Computed values

According to DFT (LDA), Ag2 Au4 Hg1 In1 Mg4 in P2/m (remark: doubtful: it includes the strain energy of another functional's geometry) has an enthalpy of mixing ΔH_mix from the P2/m end members Mg₄Ag₆InHg and Mg₄Au₆InHg of -33.21 meV/atom.